B3LYP-D4/C-PCM predicts that the H2O2-induced oxidation in water of the Ge–Si linkage in a Ge(SiH3)(OH)2–SiH3 cluster representing SiGe (no further explicit waters, etchant at 1 mol/L, one-step oxidation) (remark: this method missed its lab check; B3LYP-D4 and ωB97M-V disagree, so the saddle may be misplaced; a lower path may exist; ωB97M-V's barriers for Ge and SiGe are far above those from measured etch rates) has a free energy difference at 25 °C between the two points that fix the ωB97M-V barrier (upper minus lower) of 127.2 kJ mol⁻¹. B3LYP-D4/C-PCM gives water attack on cluster-modeled WO3 (WO2(OH)-OWO2OH) with W-O bond rupture in aqueous solution (model with 3 extra explicit waters, bond hydrolysis in pure water) (remark: this method missed its lab check; the metal has fewer neighbors than in many solids, so may react far more easily than its film; the metal may hold too few waters; ωB97M-V's barriers on metals are below measured ones; forms with a further bridge, which can be much lower, were left out) a free energy difference at 25 °C between the two points that fix the ωB97M-V barrier (upper minus lower) of 40.2 kJ mol⁻¹.